Simulation summary

| Formula | Case | Functional | Remark | Disproportionation energy U_eff for 2 D^q → D^(q+1) + D^(q−1), q = 0 [eV] |
|---|---|---|---|---|
| interstitial fluorine close to the interface of SiO2 with the (001) face of silicon (model 2) | 1.3 Å into Si from interface 1, 2 Si bonds at q = +1, 1 Si bonds at q = -1 | TASK | one site in one model; includes a wider rearrangement of the stack; its rebonding leaves an atom further out short of a bond; the defect moves or rebonds away from this site; its depth differs with its charge; the same calculation in HSE06 missed its lab check | -0.04 |